Computed values

[PBE] Cu3Ta4S8 (space group R3m): net magnetization = 0.00 μB/atom
[r²SCAN+rVV10] Cs3Au3SbAs (space group P2_1/m): average volume per atom = 34.1 A^3/atom
[DD-r²SCANH] KB5O7(OH)2 (space group P2_1/c): calculated electronic band gap = 10.66 eV
[PBE] CsAlO2 (space group Fd-3m), spin-restricted: ρ = 4.61 g/cm³, cohesion energy = 5.09 eV atom⁻¹
[r2SCAN] Rb2Ni3Te4 (space group Fmmm): calculated electronic band gap = 0.40 eV
[r²SCAN+rVV10] K2AlF5 (space group P4/mmm): ρ = 2.65 g/cm³, cohesion energy = 4.81 eV atom⁻¹; vs measured: K2AlF5 (K2AlF5-2, orthorhombic Pbcn): density = 2.959 g/cm³ (single crystal, 293 K, X-ray density, single-crystal X-ray diffraction)
[r2SCAN] Al3B2P4O16(PO4) (space group I-4): ε∞ (r2SCAN) = 2.30
[r²SCAN+rVV10] Pb7Hg3S10 (space group C2/m), species: O2: negative of the reaction energy for O2 uptake = 4.26 eV per molecule, first-step O2 uptake by mass = 18.9 %
[r2SCAN] SrCaCoN2 (space group C2/m): average volume per atom = 17.1 A^3/atom
[r2SCAN] ZrNbN3 (space group R-3): ε∞ (r2SCAN) = 11.21
[PBE] CePtSi (space group I4_1md): net magnetization = 0.17 μB/atom
[HSE06] ZrNI (space group Cmcm): calculated electronic band gap = 2.65 eV
[r2SCAN] BaSrBe4As4 (space group P4/mmm): ρ = 4.86 g/cm³, energy relative to competing phases = -5 meV/atom, cohesion energy = 3.81 eV atom⁻¹
[r²SCAN+U] Ba2CoMnO6 (space group C2/m): average volume per atom = 13.5 A^3/atom
[r2SCAN] YFe6Ge6 (space group P6/mmm): average volume per atom = 14.3 A^3/atom
[r2SCAN] YNiB4 (space group Cmmm): formation enthalpy = -0.57 eV atom⁻¹